Relaxed structures from a DFT study of Cd on Ga's site next to Mn on Ga's site in GaN (P63mc)

They can include metastable forms, forms that only their symmetry keeps from distorting, and reference structures, such as a clean host or a free molecule. Many lattices were held, and may come from another functional. Learned potentials proposed many of the starting structures, and made any amorphous part.

A supercell with the defect (1 Cd, 76 Ga, 1 Mn and 78 N atoms, net moment 3 μB), relaxed in HSE06:
156
Lattice="11.1438 -2.7574 5.1846 -1.592 -8.2721 10.3692 6.3679 -5.5148 -10.3692" pbc="T T T"
N 7.956 -6.423 -8.449
Ga 6.368 -7.348 -7.791
N 12.723 -7.357 -5.824
N 6.369 -7.348 -5.838
N 9.544 -7.348 -5.833
N 4.779 -4.592 -5.834
Ga 6.367 -9.18 -5.198
Ga 4.778 -6.429 -5.192
Ga 7.956 -6.439 -5.174
Ga 11.137 -6.438 -5.177
N 6.352 -9.169 -3.255
N 9.556 -9.195 -3.254
N 12.733 -9.193 -3.232
N 15.917 -9.191 -3.238
N 4.773 -6.43 -3.237
N 7.963 -6.44 -3.223
N 11.143 -6.438 -3.224
N 3.189 -3.691 -3.234
N 6.37 -3.683 -3.224
Ga 4.771 -10.07 -2.591
Ga 7.943 -10.057 -2.599
Ga 11.139 -10.114 -2.593
Ga 14.325 -10.109 -2.595
Ga 9.554 -7.357 -2.584
Ga 12.734 -7.357 -2.59
Ga 15.92 -7.352 -2.604
Ga 6.363 -7.34 -2.586
Ga 4.78 -4.6 -2.589
Ga 7.967 -4.599 -2.593
N 7.951 -9.906 -0.712
N 4.773 -10.092 -0.64
N 11.143 -10.112 -0.64
N 14.331 -10.104 -0.641
N 12.741 -7.353 -0.637
N 3.178 -7.346 -0.637
N 6.347 -7.309 -0.637
N 9.575 -7.322 -0.636
N 4.774 -4.588 -0.635
N 7.975 -4.599 -0.638
N 11.157 -4.585 -0.633
N 3.195 -1.846 -0.642
Cd 7.956 -11.95 -0.005
Ga 11.168 -11.962 -0.006
Ga 4.715 -11.927 -0.031
Ga 14.341 -11.94 0.001
Ga 9.554 -9.165 -0.005
Ga 12.732 -9.193 -0.002
Ga 6.367 -9.148 -0.001
Ga 4.764 -6.419 0.005
Ga 7.966 -6.434 -0.004
Ga 11.156 -6.423 0
Ga 14.332 -6.441 -0.003
Ga 3.184 -3.681 0.003
Ga 6.382 -3.693 0
Ga 1.579 -0.978 -0.031
N 4.782 -11.956 1.921
N 9.558 -14.708 1.955
N 11.142 -11.951 1.955
N 14.32 -11.933 1.955
N 3.186 -9.192 1.957
N 6.37 -9.184 1.954
N 9.549 -9.19 1.955
N 12.728 -9.19 1.953
N 1.591 -6.434 1.959
N 4.771 -6.43 1.96
N 7.963 -6.432 1.953
N 11.149 -6.431 1.955
N 3.181 -3.673 1.956
N 6.374 -3.68 1.955
N 9.564 -3.67 1.955
N 7.951 -11.953 2.155
Ga 6.361 -12.871 2.625
Ga 9.555 -12.871 2.621
Ga 12.733 -12.861 2.592
Ga 4.787 -10.113 2.579
Ga 7.958 -10.105 2.621
Ga 11.136 -10.114 2.59
Ga 14.322 -10.099 2.591
Ga 3.184 -7.353 2.594
Ga 9.552 -7.356 2.591
Ga 12.736 -7.356 2.592
Ga 6.369 -7.35 2.59
Ga 1.592 -4.596 2.592
Ga 4.778 -4.591 2.589
Ga 7.964 -4.597 2.591
Ga 11.142 -4.602 2.598
Ga 3.184 -1.827 2.581
Ga 6.369 -1.84 2.591
N 14.285 -15.626 4.542
N 12.735 -12.864 4.549
N 1.596 -10.115 4.544
N 4.783 -10.117 4.535
N 11.14 -10.111 4.55
N 6.365 -7.352 4.544
N 9.545 -7.361 4.547
N 12.735 -7.356 4.548
N 4.776 -4.593 4.537
N 7.956 -4.599 4.544
N 11.12 -4.63 4.544
N 6.35 -12.88 4.577
N 9.565 -12.877 4.579
N 7.957 -10.096 4.579
N 3.178 -7.354 4.556
N 1.593 -4.6 4.554
Ga 12.709 -14.701 5.185
Ga 4.773 -11.95 5.195
Ga 7.958 -11.95 5.172
Ga 11.144 -11.946 5.194
Ga 14.321 -11.938 5.186
Ga 3.193 -9.204 5.171
Ga 6.365 -9.188 5.192
Ga 9.55 -9.193 5.194
Ga 12.73 -9.193 5.185
Ga 11.134 -6.456 5.186
Ga 1.586 -6.437 5.17
Ga 4.779 -6.428 5.173
Ga 7.957 -6.436 5.182
Ga 3.19 -3.671 5.171
Ga 6.366 -3.678 5.183
Ga 9.543 -3.68 5.18
N 12.732 -14.706 7.138
N 7.963 -11.948 7.14
N 11.148 -11.946 7.149
N 3.195 -9.219 7.114
N 6.366 -9.189 7.146
N 9.556 -9.189 7.15
N 4.773 -6.429 7.117
N 7.959 -6.432 7.135
N 11.145 -6.435 7.14
N 1.541 -6.461 7.173
Mn -0.02 -7.362 7.743
Ga 9.552 -12.868 7.775
Ga 12.738 -12.87 7.775
Ga 1.622 -10.134 7.777
Ga 4.786 -10.121 7.785
Ga 7.961 -10.111 7.775
Ga 11.143 -10.11 7.777
Ga 3.22 -7.395 7.771
Ga 6.367 -7.35 7.781
Ga 9.548 -7.35 7.775
N -0.223 -7.479 9.517
N 4.805 -10.147 9.733
N 7.971 -10.108 9.737
N 11.143 -10.11 9.74
N 3.356 -7.463 9.658
N 6.408 -7.352 9.73
N 9.561 -7.348 9.728
Ga 11.156 -11.953 10.361
Ga 7.967 -11.947 10.368
Ga 3.22 -9.214 10.368
Ga 6.373 -9.189 10.364
Ga 9.551 -9.179 10.358
N 11.181 -11.963 12.337
N 6.371 -9.187 12.321
N 9.559 -9.149 12.335
Ga 7.952 -10.107 12.965
